First-principles data

r²SCAN+rVV10 run on C3H6N10O (space group P21/c) finished: electron density of states mass = 9.5 m_e, effective density of conduction states at 300 K = 7.3e+20 per cm³, distance to the next conduction band = 0.00 eV, hole mass = 9.1 m_e, hole density of states mass = 5.8 m_e, effective density of valence states at 300 K = 3.5e+20 per cm³
r2SCAN run on orthorhombic Y3Ni3Zn8 (space group Immm) finished: permittivity at 633 nm (ε1) = -11, permittivity at 633 nm (ε2) = 18
r2SCAN run on monoclinic KCr5Se8 (space group C2/m) finished: volume = 21.9 Å³ per atom
r²SCAN+rVV10 run on monoclinic C12H2F8N2 (space group P21/c) finished: field gradient Vzz (H) = 2.87 ×10²¹ V/m², field gradient's asymmetry (H) = 0.06, quadrupole coupling size (H) = 0.198 MHz, highest NQR line (H) = 0.152 MHz, field gradient Vzz (N) = -11.2 ×10²¹ V/m², field gradient's asymmetry (N) = 0.19
HSE06 run on monoclinic Ca2NbN3 (space group C2/c) finished: theoretical band gap = 2.05 eV
r2SCAN run on rhombohedral CaNiPd2Ga4 (space group R-3m) finished: electrons per atom (filled shells, Ga 4p) = 2.3, band centre from the Fermi level (filled shells, Ga 4p) = -3.51 eV
r²SCAN+U run on tetragonal MnAuPaO6 (space group P42nm) finished: electron density of states mass = 3.8 m_e, effective density of conduction states at 300 K = 1.9e+20 per cm³, distance to the next conduction band of its spin = 0.00 eV, hole mass = 1.4 m_e, hole density of states mass = 4.0 m_e, effective density of valence states at 300 K = 2e+20 per cm³
r2SCAN run on hexagonal CaNi3Sn2 (space group P63/mmc) finished: volume = 18.3 Å³ per atom
r²SCAN+rVV10 run on triclinic C13H8BrNO3S (space group P-1) finished: volume = 11.1 Å³ per atom
r2SCAN run on Mg2AlSi (space group P21/m) finished: reflectance (450 nm) = 67 %, reflectance (550 nm) = 65 %, reflectance (633 nm) = 62 %, reflectance (650 nm) = 61 %
r2SCAN run on rhombohedral Rb2Na2BaSb2 (space group R-3m) finished: r2SCAN gap without the coupling = 1.20 eV
r2SCAN run on Pd8SbAs2 (space group C2/m) finished: elastic constant (C11) = 174 GPa, elastic constant (C12) = 125 GPa, elastic constant (C13) = 114 GPa, elastic constant (C22) = 195 GPa, elastic constant (C23) = 143 GPa, elastic constant (C33) = 220 GPa
r²SCAN+rVV10 run on tetragonal AgV2Te4 (space group I41/amd) finished: volume = 26.8 Å³ per atom
r2SCAN run on monoclinic Pd2Cu3Zn4 (space group C2/m) finished: mean Bader charge (Pd) = -0.60 e, mean Bader charge (Cu) = -0.01 e, mean Bader charge (Zn) = 0.31 e
r2SCAN run on rhombohedral SrLa3Pt8 (space group R3m) (remark: metallic, and in good metals electrons carry most of the heat) finished: bulk over shear modulus = 2.55, longitudinal sound speed = 3.99 km/s, transverse sound speed = 2.02 km/s, mean sound speed = 2.27 km/s, Debye temperature = 249 K, minimum lattice thermal conductivity = 0.61 W/(m K)
HSE06 run on trigonal Mn2RhO6 (space group P-31m) finished: sizes of the largest moments within atomic spheres (Mn) = 2.71 μB, sizes of the largest moments within atomic spheres (Rh) = 0.58 μB
r²SCAN+rVV10 run on monoclinic Rb2CdP2Se6 (space group P21/c) finished: elastic constant (C44) = 10.6 GPa, elastic constant (C55) = 7.8 GPa, elastic constant (C66) = 8.4 GPa, elastic constant (C15) = -6.3 GPa, elastic constant (C25) = 0.7 GPa, elastic constant (C35) = 4.0 GPa
r2SCAN run on orthorhombic CsK2NpO5 (space group Immm) finished: distance to the next valence band = 0.01 eV
r2SCAN run on monoclinic Y2RuSnSi (space group C2/m) finished: permittivity at 633 nm (ε1) = 7.3, permittivity at 633 nm (ε2) = 15
r2SCAN run on YNiB4 (space group I4/mmm) finished: states at the Fermi level = 0.28 per eV per atom
r2SCAN run on tetragonal SrFeRuAs2 (space group I-4m2) finished: formation energy = -0.65 eV per atom
r2SCAN run on orthorhombic La3Ni2Zn9 (space group Immm) finished: reflectance (450 nm) = 59 %, reflectance (550 nm) = 59 %, reflectance (633 nm) = 60 %, reflectance (650 nm) = 59 %
HSE06 run on rhombohedral K6CoF8 (space group R-3m) finished: theoretical band gap = 4.60 eV
r²SCAN+rVV10 run on tetragonal SrCaBi (space group P4/nmm) finished: electrons per atom (filled shells, Bi 6s) = 1.8, band centre from the Fermi level (filled shells, Bi 6s) = -11.07 eV, electrons per atom (filled shells, Bi 6p) = 4.9, band centre from the Fermi level (filled shells, Bi 6p) = -2.57 eV
r2SCAN run on rhombohedral SrHf(BO3)2 (space group R-3) finished: mean Bader charge (Sr) = 1.70 e, mean Bader charge (Hf) = 2.80 e, mean Bader charge (B) = 2.42 e, mean Bader charge (O) = -1.56 e
r2SCAN run on rhombohedral Ba3Pt7Sn2 (space group R-3m) finished: resistivity times mean free path along worst axis = 42.1 ×10⁻¹⁶ Ω m²
r²SCAN+rVV10 run on triclinic C10H8O2 (space group P-1) finished: energy above hull = 345 meV/atom, cohesive energy = 5.11 eV/atom, density = 1.44 g/cm³
r2SCAN run on K3CeF8 (space group Pm-3m) finished: interband ε2 (0.5 eV) = 2.2, interband ε2 (0.75 eV) = 1.2, interband ε2 (1 eV) = 0.18, interband ε2 (1.25 eV) = 0.15, interband ε2 (1.5 eV) = 0.08, interband ε2 (2 eV) = 0.35
r2SCAN run on triclinic CsC2N7O6 (space group P-1) finished: distance to the next valence band = 0.01 eV
r²SCAN with spin–orbit coupling run on monoclinic Na2BaCeCl8 (space group P2/m) finished: valence spin splitting = 0.00 meV, valence spin splitting coefficient α = 0.00 eV Å, conduction spin splitting = 0.00 meV, conduction spin splitting coefficient α = 0.00 eV Å
r²SCAN+rVV10 run on rhombohedral Sn3Bi2Sb6 (space group R-3m) finished: electrons per atom (filled shells, Bi 6p) = 3.1, band centre from the Fermi level (filled shells, Bi 6p) = -2.85 eV, electrons per atom (filled shells, Sb 5s) = 1.7, band centre from the Fermi level (filled shells, Sb 5s) = -9.49 eV, electrons per atom (filled shells, Sb 5p) = 3.3, band centre from the Fermi level (filled shells, Sb 5p) = -3.31 eV
r2SCAN run on trigonal Cs3Hg2F9 (space group P-3m1) finished: bulk modulus = 23 GPa